DFT results

Ti6NbIr5 [Immm, orthorhombic] / r²SCAN / unscreened intraband plasma energy 4.04 eV / lowest principal unscreened plasma frequency 3.20 eV / energy of the lowest-lying plasmon 12.56 eV / total solar absorptance of an opaque surface 39 % / fraction of daylight transmitted by a 10-nm-thick film 14 % / width of the hyperbolic frequency range 0.00 eV
SrPd2AsH [Cmcm, orthorhombic] / r²SCAN / unscreened intraband plasma energy 3.55 eV / lowest principal unscreened plasma frequency 2.61 eV / energy of the lowest-lying plasmon 13.82 eV / total solar absorptance of an opaque surface 57 % / fraction of daylight transmitted by a 10-nm-thick film 48 % / width of the hyperbolic frequency range 0.00 eV
ScPd2Sb [Pmmn] / r²SCAN / unscreened intraband plasma energy 1.94 eV / lowest principal unscreened plasma frequency 1.71 eV / energy of the lowest-lying plasmon 12.47 eV / total solar absorptance of an opaque surface 48 % / fraction of daylight transmitted by a 10-nm-thick film 25 % / width of the hyperbolic frequency range 0.00 eV
ThCd3 [P63/mmc, hexagonal] / r²SCAN / unscreened intraband plasma energy 3.62 eV / lowest principal unscreened plasma frequency 3.50 eV / energy of the lowest-lying plasmon 10.48 eV / localised surface plasmon Q factor (−ε_1/ε_2) for 633 nm light 0.43 / total solar absorptance of an opaque surface 37 % / fraction of daylight transmitted by a 10-nm-thick film 28 %
Eu2Pt3Si5 [Ibam] / r²SCAN / unscreened intraband plasma energy 2.43 eV / lowest principal unscreened plasma frequency 2.07 eV / energy of the lowest-lying plasmon 17.21 eV / localised surface plasmon Q factor (−ε_1/ε_2) for 633 nm light 0.01 / total solar absorptance of an opaque surface 46 % / fraction of daylight transmitted by a 10-nm-thick film 34 %
Ba2BiSb2 [P4/mbm, tetragonal] / r2SCAN+rVV10 / unscreened intraband plasma energy 2.98 eV / lowest principal unscreened plasma frequency 2.34 eV / energy of the lowest-lying plasmon 10.46 eV / total solar absorptance of an opaque surface 53 % / fraction of daylight transmitted by a 10-nm-thick film 33 % / width of the hyperbolic frequency range 0.00 eV
Ba2In17 [R-3m] / r²SCAN / unscreened intraband plasma energy 4.62 eV / lowest principal unscreened plasma frequency 4.41 eV / energy of the lowest-lying plasmon 10.53 eV / localised surface plasmon Q factor (−ε_1/ε_2) for 633 nm light 1.3 / total solar absorptance of an opaque surface 17 % / fraction of daylight transmitted by a 10-nm-thick film 14 %
RhPt [R-3m, rhombohedral] / r²SCAN / unscreened intraband plasma energy 7.94 eV / lowest principal unscreened plasma frequency 7.01 eV / localised surface plasmon Q factor (−ε_1/ε_2) for 633 nm light 1.1 / total solar absorptance of an opaque surface 17 % / fraction of daylight transmitted by a 10-nm-thick film 13 % / width of the hyperbolic frequency range 0.00 eV
ordered Hf0.8Ti0.2Ru [P4/mmm, tetragonal] / r²SCAN / unscreened intraband plasma energy 4.10 eV / lowest principal unscreened plasma frequency 3.88 eV / energy of the lowest-lying plasmon 12.89 eV / total solar absorptance of an opaque surface 47 % / fraction of daylight transmitted by a 10-nm-thick film 18 % / width of the hyperbolic frequency range 0.00 eV
Pd2MnAl [P4/mmm, tetragonal] / r²SCAN / unscreened intraband plasma energy 4.00 eV / lowest principal unscreened plasma frequency 2.95 eV / energy of the lowest-lying plasmon 14.69 eV / localised surface plasmon Q factor (−ε_1/ε_2) for 633 nm light 0.15 / total solar absorptance of an opaque surface 40 % / fraction of daylight transmitted by a 10-nm-thick film 23 %
ScNi12B6 [R-3m, rhombohedral] / r²SCAN / unscreened intraband plasma energy 3.28 eV / lowest principal unscreened plasma frequency 3.16 eV / energy of the lowest-lying plasmon 13.46 eV / localised surface plasmon Q factor (−ε_1/ε_2) for 633 nm light 0.27 / total solar absorptance of an opaque surface 41 % / fraction of daylight transmitted by a 10-nm-thick film 30 %
Zr2NbAu [P4/mmm, tetragonal] / r²SCAN / unscreened intraband plasma energy 5.14 eV / lowest principal unscreened plasma frequency 4.72 eV / energy of the lowest-lying plasmon 10.87 eV / localised surface plasmon Q factor (−ε_1/ε_2) for 633 nm light 0.27 / total solar absorptance of an opaque surface 37 % / fraction of daylight transmitted by a 10-nm-thick film 24 %
MoRuSi [Pnma, orthorhombic] / r²SCAN / unscreened intraband plasma energy 2.36 eV / lowest principal unscreened plasma frequency 2.19 eV / energy of the lowest-lying plasmon 23.66 eV / total solar absorptance of an opaque surface 39 % / fraction of daylight transmitted by a 10-nm-thick film 13 % / width of the hyperbolic frequency range 0.00 eV
Hf6CuZn5 [Immm] / r²SCAN / unscreened intraband plasma energy 3.13 eV / lowest principal unscreened plasma frequency 2.95 eV / energy of the lowest-lying plasmon 15.10 eV / total solar absorptance of an opaque surface 45 % / fraction of daylight transmitted by a 10-nm-thick film 20 % / width of the hyperbolic frequency range 0.00 eV
Ba2LuO4 [I4/mmm] / r²SCAN / unscreened intraband plasma energy 1.78 eV / lowest principal unscreened plasma frequency 1.18 eV / energy of the lowest-lying plasmon 1.20 eV / transparency window width above the plasmon energy 0.26 eV / localised surface plasmon Q factor (−ε_1/ε_2) for 633 nm light 1.5 / total solar absorptance of an opaque surface 74 %
InTaS2 [P-6m2, hexagonal] / r²SCAN / unscreened intraband plasma energy 3.79 eV / lowest principal unscreened plasma frequency 2.92 eV / energy of the lowest-lying plasmon 19.82 eV / total solar absorptance of an opaque surface 51 % / fraction of daylight transmitted by a 10-nm-thick film 52 % / width of the hyperbolic frequency range 0.26 eV
TlSb [C2/m, monoclinic] / r2SCAN+rVV10 / unscreened intraband plasma energy 4.06 eV / lowest principal unscreened plasma frequency 3.06 eV / energy of the lowest-lying plasmon 11.78 eV / total solar absorptance of an opaque surface 45 % / fraction of daylight transmitted by a 10-nm-thick film 13 % / width of the hyperbolic frequency range 0.00 eV
Sr2Ir3PdSi4 [P-4m2, tetragonal] / r²SCAN / unscreened intraband plasma energy 3.89 eV / lowest principal unscreened plasma frequency 1.94 eV / energy of the lowest-lying plasmon 16.92 eV / localised surface plasmon Q factor (−ε_1/ε_2) for 633 nm light 0.96 / total solar absorptance of an opaque surface 35 % / fraction of daylight transmitted by a 10-nm-thick film 40 %
ordered Ba0.25Sr0.25Ca0.5Ag [R-3m, rhombohedral] / r²SCAN / unscreened intraband plasma energy 4.16 eV / lowest principal unscreened plasma frequency 4.06 eV / energy of the lowest-lying plasmon 7.03 eV / total solar absorptance of an opaque surface 40 % / fraction of daylight transmitted by a 10-nm-thick film 38 % / width of the hyperbolic frequency range 0.00 eV
ordered Ta0.5Nb2.5Ir [P-4m2, tetragonal] / r²SCAN / unscreened intraband plasma energy 4.05 eV / energy of the lowest-lying plasmon 16.12 eV / localised surface plasmon Q factor (−ε_1/ε_2) for 633 nm light 0.09 / total solar absorptance of an opaque surface 34 % / fraction of daylight transmitted by a 10-nm-thick film 11 % / width of the hyperbolic frequency range 0.00 eV
Rh2CrGa [Fm-3m, cubic] / r²SCAN / unscreened intraband plasma energy 2.21 eV / energy of the lowest-lying plasmon 14.10 eV / localised surface plasmon Q factor (−ε_1/ε_2) for 633 nm light 0.05 / total solar absorptance of an opaque surface 43 % / fraction of daylight transmitted by a 10-nm-thick film 18 % / average interband dielectric loss factor ε″ over the 800–2500 nm band 30
Ba2MgAu6Si [R-3m, rhombohedral] / r²SCAN / unscreened intraband plasma energy 3.82 eV / lowest principal unscreened plasma frequency 1.99 eV / energy of the lowest-lying plasmon 8.94 eV / localised surface plasmon Q factor (−ε_1/ε_2) for 633 nm light 0.50 / total solar absorptance of an opaque surface 38 % / fraction of daylight transmitted by a 10-nm-thick film 37 %
LaNi4Sn2 [I4/mcm] / r²SCAN / unscreened intraband plasma energy 3.14 eV / lowest principal unscreened plasma frequency 2.82 eV / energy of the lowest-lying plasmon 13.49 eV / total solar absorptance of an opaque surface 46 % / fraction of daylight transmitted by a 10-nm-thick film 31 % / width of the hyperbolic frequency range 0.00 eV
Y2Rh3PtIn2 [P3m1, trigonal] / r²SCAN / unscreened intraband plasma energy 3.78 eV / lowest principal unscreened plasma frequency 3.07 eV / energy of the lowest-lying plasmon 12.07 eV / localised surface plasmon Q factor (−ε_1/ε_2) for 633 nm light 0.30 / total solar absorptance of an opaque surface 39 % / fraction of daylight transmitted by a 10-nm-thick film 27 %